DFT results

HSE06 + SOC run on 4H-CdBr2, free carriers (electrons) finished: absolute Seebeck coefficient S(T = 600 K) at doping level N = 1e+18 cm⁻³ = -420 μV/K, absolute Seebeck coefficient S(T = 600 K) at doping level N = 1e+19 cm⁻³ = -228 μV/K, absolute Seebeck coefficient S(T = 600 K) at doping level N = 1e+20 cm⁻³ = -82 μV/K